DFT results

1. MoNb2Ge2 in P4/mbm: r²SCAN logarithmic mean energy of the phonons that couple in r2SCAN 15.5 meV, London penetration depth without defects in r2SCAN 64 nm, coherence length without defects in r2SCAN 64 nm, spread of the superconducting gap over the Fermi surface in r2SCAN 23 %, product of λ and the phonons' mean square energy in r2SCAN 245 meV², thermodynamic critical field at 0 K 62 mT
2. BiSn5Rh6 in P-6: r²SCAN logarithmic mean energy of the phonons that couple in r2SCAN 12.6 meV, product of λ and the phonons' mean square energy in r2SCAN 57 meV²